Simulation summary

Formula & Symmetry & Case & Functional & Remark & Result \\
\hline
ordered PbBr0.5Cl1.5 & Pn-3m & - & DD-r²SCANH with spin-orbit coupling & - & theoretical E_gap 3.97 eV \\
double perovskite Ca2LuSbO6 & - & - & DFT (r2SCAN) & without LO-TO splitting & top zone-centre optical mode 732 1/cm \\
Li8AlN & P3m1 & wavelength: 800, thickness: 10 & r²SCAN, from the optical spectrum & - & Drude plasma frequency 5.07 eV \\
Ca2BrF2 & P4/nmm & - & optB86b-vdW & - & E_f -3.10 eV atom⁻¹ \\
ZrCo2B2 & I4/mmm & - & DFT (PBE) & - & mass density 7.41 g/cm3; energy above the lowest-energy combination of other phases -3 meV atom⁻¹; atomization energy per atom 6.42 eV atom⁻¹; DOS(E_F) 0.38 per eV per atom \\
TaNiTe5 & Cmcm & - & r²SCAN+rVV10 & - & E_f -0.33 eV atom⁻¹ \\
Li2CN2 & I4/mmm & - & hybrid DFT (HSE06) & - & magnetic moment 0.00 μB/atom \\
2H delafossite CuAlO2 & - & - & r²SCAN+rVV10 & - & theoretical Kane energy at the minimum direct band gap 2.17 eV \\